At the r2SCAN meta-GGA level, HfCoRuIn (F-43m) shows a magnitude of the spin contribution to the cobalt magnetic moment in the presence of SOC of 1.00 μB.
According to HSE06 hybrid DFT, RaLaCl4 (No. 15) has a calculated band gap of 0.00 eV.